TlAlF₆ (R3̄) | DFT (r2SCAN) | E_form -2.93 eV atom⁻¹
Zr2Mo2CrC5 (R3m), +2% uniaxial strain along [0001], other dimensions held | hybrid DFT (HSE06) | DOS within ~0.2 eV of E_F 0.179 states/eV per atom | electron spin polarization in an energy window around E_F -0.19 % | largest local spin magnetic moment μ_spin 2.537 μB
C₁₂H₁₆Cl₄N₂O₆Pt (P1̄) | r²SCAN+SOC | calculated energy band gap 1.32 eV
WCo2Cu (I4/mmm), at 5 GPa | DFT (PBEsol) | volume per atom 11.4 Å^3/atom